monoclinic hafnia (P2_1/c, no. 14), Co at the Hf position, spin-polarized, total moment 4 μB at charge state -1 and 3 μB at charge state -2 by HSE (remark: the host also self-traps holes; from an extrapolated curve; such barriers missed their lab check, and real ones can be far lower) => classical hole capture barrier at charge -2 from the configuration coordinate diagram 0.43 eV